Task: estimate the ωB97M-V//ωB97X-D3(BJ) result for the gas-phase ion-pair formation e⁻ + InH2(OH2) → InH2⁻ + H2O⁺ + e⁻ (remark: not checked against measurements).
Answer: thermodynamic threshold (T = 0 K) 11.47 eV

Q: What does ωB97M-V//ωB97X-D3(BJ) give for the gas-phase dissociative ionization e⁻ + [MgBr2]2 → MgBr2⁺ + MgBr2 + 2 e⁻ (remark: not checked against measurements)?
A: The thermodynamic threshold (T = 0 K) is 11.99 eV.